formula, symmetry, case, theory, remark, Fermi contact term for ⁶⁹Ga [MHz], ⁶⁹Ga anisotropic hyperfine parameter b (A∥ = a + 2b) [MHz]
wurtzite GaN, -, "gallium–nitrogen divacancy, charge +3, spin 3/2, about Cs symmetry, nucleus: Ga with 4 N at 1.93 to 1.95 Å, 1.94 Å from the atom with the most spin, mean of 2 alike", DD-PBE0 on HSE06 geometries, a state with opposed spins is lower; the ground state is unsure; the isotropic part lacks core polarization, -32.2, -0.40
β-Ga2O3, -, "arsenic on the oxygen site, charge 0, spin 1/2, on the O site with 3 Ga at a mean 1.91 Å, about Cs symmetry, nucleus: Ga with 6 O at 1.94 to 2.09 Å, 4.46 Å from the atom with the most spin, mean of 2 alike", PBEsol on HSE06 geometries, this charge is never the stable one; the isotropic part lacks core polarization, 35.4, 2.46
zinc-blende GaAs, F-43m, "arsenic vacancy, charge 0, spin 1/2, about Cs symmetry, nucleus: Ga with 3 As at 2.50 to 2.63 Å and 1 Ga at 2.90 Å, 3.59 Å from the atom with the most spin, mean of 2 alike", PBEsol on HSE06 geometries, this charge is never the stable one; the isotropic part lacks core polarization, 229, 6.32
monoclinic ZnGaInO4, P2/m, "interstitial hydrogen adjacent to an oxygen interstitial, Ga and Zn ordered in rows, charge 0, spin 1/2, about C1 symmetry, nucleus: Ga with 5 O at 1.84 to 2.17 Å, 3.58 Å from the atom with the most spin", r²SCAN on HSE06 geometries, this charge is never the stable one; the isotropic part lacks core polarization; in a test radical the isotropic part was over 25% off the all-electron value, -22.8, 2.27
zinc-blende GaP, F-43m, "vacancy of Ga next to a vacancy of P, charge +1, spin 1/2, about Cs symmetry, nucleus: Ga with 4 P at 2.31 to 2.41 Å, 4.48 Å from the atom with the most spin, mean of 2 alike", PBEsol on HSE06 geometries, the isotropic part lacks core polarization, -13.4, -0.38